First-principles data

Formula & Case & Functional & Remark & Modification-induced vacuum level shift, measured against the potential deep inside the slab [eV] \\
\hline
AlN(0001), with three F for every four top Al atoms, after replacing 3.0 N per nm² by 3 F each & 1.00 nm² slab cell & rev-vdW-DF2//r2SCAN+rVV10 & a rebuilt layer, which a real surface needn't reach; the polar slab has an unscreened field & 0.41 \\
amorphous InGaZnO$_{4}$ with 6.0 HCl nm⁻² adsorbed on the clean surface & 1.16 nm² slab cell & HSE06//r2SCAN+rVV10 & a rebuilt layer, which a real surface needn't reach; one patch of a glass that a learned potential made & 0.42 \\
initially bare bixbyite Y2O3(111), after adsorbing 0.5 HBr per nm² & 1.94 nm² cell & HSE06//r2SCAN+rVV10 & - & 0.11 \\
a rearranged form of hydroxylated tetragonal SrTiO3(001), SrO-ended, with OH that bridge two Sr and lattice OH, after replacing 1.7 OH per nm² by F & 1.21 nm² cell & r2SCAN+rVV10 & - & 0.56 \\